Simulation summary

The etch step (*Ge)SiHCl2 → *GeH + SiCl2(g) (SiCl2 leaving) on H-Ge(111) surface with each top Ge atom singly terminated (1.25 nm² slab model) was studied in transition-state theory on HSE06-D3(BJ)//r2SCAN+rVV10 with a ωB97M-V cluster correction (remark: r2SCAN+rVV10 missed its lab check on barriers), where its log10(k/s⁻¹) for barrier crossing at 25 °C equals -23.7, its log10(k/s⁻¹) for barrier crossing at 250 °C equals -7.9 and its log10(k/s⁻¹) for barrier crossing at 600 °C equals 0.6.

A Zn atom (bonded to 3 O at 1.87 to 1.89 Å) in amorphous gallium-zinc oxide (1:5 Ga:Zn) (undefected host, quenched structure no. 4) was studied in HSE06 on r2SCAN geometries (remark: such values missed their lab check; a learned potential made the glass), where its nuclear quadrupole coupling constant C_Q of ⁶⁷Zn equals 59.1 MHz.

Within r2SCAN + T-matrix and Boltzmann transport, a Si interstitial in cubic boron monoarsenide (space group F-43m, no. 216) (charge state q = 0) (remark: this method missed its lab check; its structure depends on the supercell's size) is found to have a lattice thermal conductivity at 300 K for a defect concentration of 1 × 10¹⁷ cm⁻³ of 1410 W/(m·K), a κph (T = 300 K, n_def = 1 × 10¹⁸ cm⁻³) of 1100 W/(m·K), a phonon contribution to the thermal conductivity at 300 K with 1 × 10¹⁹ defects per cm³ of 405 W/(m·K) and a lattice thermal conductivity at 300 K for a defect concentration of 1 × 10²⁰ cm⁻³ of 88.6 W/(m·K).

InMe3 adsorbed on bare 4H-SiC(11-20) (coverage 0.93 per nm², reacted: split into InCH3 (on C and Si), CH3 (on Si) and CH3 (on C), 2 In-C bonds opened) was studied in ωB97M-V//r2SCAN+rVV10 (remark: the same calculation in r2SCAN+rVV10 missed its lab check; other products may be lower), where its E_ads for reactive adsorption from the gas phase (negative if exothermic) equals -5.35 eV.

Within r2SCAN molecular dynamics, one impact of a neutral 25 eV Xe atom on clean TiN(100) (incidence angle 0° from the normal, aimed 0.1 Å from the highest Ti, line passing an Ti (depth 0.2 Å) at 0.10 Å and an N (depth 2.2 Å) at 0.10 Å, 0 K, depths below the host's topmost atom, negative if above) (remark: one trajectory, not a mean) is found to have a rise in potential energy 1.3 fs into the simulation of -0.04 eV, a rise in potential energy 11.6 fs into the simulation of -0.07 eV, a rise in potential energy 22.3 fs into the simulation of -0.07 eV, a rise in potential energy 33 fs into the simulation of 0.40 eV, a rise in potential energy 44.1 fs into the simulation of 4.67 eV and a rise in potential energy 51.8 fs into the simulation of 10.00 eV.

Within HSE06 on r2SCAN geometries, an O atom (bonded to 2 In, 1 Ga and 1 Zn; 3.93 Å from the defect) at interstitial H (charge -1; as a hydroxyl; nearest metals Ga at 2.4 Å, Ga at 2.5 Å, In at 2.6 Å, In at 2.9 Å and Ga at 3.3 Å) in a-In–Ga–Zn–O with cation ratio In:Ga:Zn = 3:2:1 (remark: such values missed their lab check; a learned potential made the glass; metals trap two of the electrons, and in HSE06 such forms are almost never as stable as charge +1) is found to have a nuclear quadrupole coupling constant C_Q of ¹⁷O of 3.22 MHz.

Within RPBE on rescaled r2SCAN geometries, cleavage through a sheet of Cd on Mo sites in the (100) plane of Mo (space group Im-3m) (2.52 Cd per nm² or 1 per 4 primitive cells of the plane, neutral cell, cut between atomic planes 1.58 Å apart) (remark: not checked against measurements; may be of another magnetic state) is found to have an energy per unit cross-sectional area to cleave into two relaxed surfaces of 4.73 J/m2.

An O atom (bonded to 3 In; 3.74 Å from the defect) at interstitial H (charge +1; as a hydroxyl; nearest metals In at 2.3 Å, Ga at 2.4 Å, Ga at 2.7 Å, In at 3.0 Å and In at 3.2 Å) in amorphous indium-gallium oxide (2:1 In:Ga) was studied in HSE06 on r2SCAN geometries (remark: such values missed their lab check; a learned potential made the glass), where its nuclear quadrupole coupling constant C_Q of ¹⁷O equals 5.13 MHz.

Within DD-PBE0 on HSE06 geometries, an As-for-N substitution neighboring a Mg-for-Ga substitution in gallium mononitride (GaN) (charge 0, spin 1/2, about C3v symmetry, nucleus: N with 3 Ga at 1.91 to 1.93 Å and 1 Mg at 2.00 Å, 3.24 Å from the atom with the most spin, mean of 3 alike) is found to have a ¹⁴N isotropic hyperfine coupling constant of 7.03 MHz, a ¹⁴N anisotropic hyperfine constant b (A∥ = a + 2b) of 3.47 MHz, a ¹⁴N nuclear quadrupole coupling constant of -1.85 MHz and a Voronoi atomic spin population ρ of 0.066 electrons.

Within harmonic transition-state theory on RPBE//rev-vdW-DF2, the reaction Ir(hfac)(CO)2* → Ir(CO)2* + hfac* on Ir(211) precovered with 5.5 H per nm² (1.82 nm² cell, hfac: hexafluoroacetylacetonate) (remark: may be too fast, as any rise to the separated fragments isn't counted) is found to have a decadic logarithm of the forward rate coefficient in s⁻¹ at 200 °C of 12.2, a decadic logarithm of the forward rate coefficient in s⁻¹ at 300 °C of 12.4, a decadic logarithm of the forward rate coefficient in s⁻¹ at 400 °C of 12.5 and a log10 of the reactive sticking coefficient at 300 °C, neglecting site blocking by the layer of -4.5.

The reaction O-AlMe2* + H2O → O-AlMe(OH)* + CH4 (co-reactant's ligand exchange; following O-H* + AlMe3 → O-AlMe2* + CH4; the grafted Al is bonded to one O and one OH of the surface) on amorphous HfO2 with a surface OH concentration of 6.7 per nm² (lateral cell area of 1.19 nm²) was studied in transition-state theory on HSE06-D3(BJ)//r2SCAN+rVV10 (remark: r2SCAN+rVV10 missed its lab check on barriers; a higher saddle may lie on the way; one patch of a glass that a learned potential made; the barrier may be largely the molecule's release from another site), where its common logarithm of the barrier-crossing frequency per free site, in s⁻¹, from the gas at 1 Torr and 100 °C equals -2.2, its common logarithm of the barrier-crossing frequency per free site, in s⁻¹, from the gas at 1 Torr and 200 °C equals -1.4, its common logarithm of the barrier-crossing frequency per free site, in s⁻¹, from the gas at 1 Torr and 300 °C equals -0.9, its common logarithm of the barrier-crossing frequency per free site, in s⁻¹, from the gas at 1 Torr and 400 °C equals -0.5, its log10[k(100 °C)/s⁻¹], starting from the adsorbed state equals 0.7 and its log10[k(200 °C)/s⁻¹], starting from the adsorbed state equals 3.3.

a shorted capacitor of wurtzite Al0.67Sc0.33N (0001) between Mo(110) electrodes (8 cation planes thick, ordered alloy with zigzag chains of the rarer cation, bcc Mo strained to fit the film, abrupt single-domain model, with Al in place of all the outermost cations at its top interface, polarized toward the top interface, planes counted from the interface that the polarization points away from) was studied in r2SCAN+rVV10 (remark: not checked against measurements), where its mean QTAIM charge of the cations in cation plane 7 equals 2.22 e and its mean QTAIM charge of the cations in cation plane 8 equals 2.13 e.

Within rev-vdW-DF2, the reaction NiCl2* → NiCl* + Cl* on Ni/Si-terminated NiSi(111) precovered with 6.9 Cl per nm² (lateral cell area: 1.16 nm²) (remark: this method puts whole depositions too far uphill; the layer rearranges into a higher form than its reference, and a lower one may exist) is found to have a reaction energy for separately adsorbed reactants and products of -0.46 eV.

Within DD-r2SCAN, a Nb-for-In substitution in indium monophosphide (InP) (net spin moment: 0 μB for charge +2, 1 μB for charge +1) is found to have a configuration coordinate displacement ΔQ for the +2/+1 transition of 1.46 amu^½ Å and a peak atomic displacement for the +2/+1 charge-state pair of 0.05 Å.

a Si-centred dangling bond with O₂Si back-bonds near the interface of SiO2 grown on Si(110) (1.4 Å into the amorphous SiO2 from interface 1, total charge 0, reaction: Si-H + HCl → Si-Cl + H2) was studied in r2SCAN meta-GGA (remark: one path at one site in one model; the products have a lower arrangement; not checked against measurements), where its backward barrier equals 1.61 eV and its ΔE = E_final − E_initial equals -0.34 eV.

The ligand transfer F* + Al(CH3)3 → CH3* + AlF(CH3)2, which hands CH3 to a top Al atom (originally bonded to 6 F; already with 1 CH3 in place of as many F) on (01-12) surface of α-AlF3 at its hexacoordinate site (A = 1.92 nm² per surface cell) was studied in rev-vdW-DF2//r2SCAN+rVV10 (remark: not checked against measurements), where its pre-reaction adsorption energy, negative for a bound state equals -1.56 eV.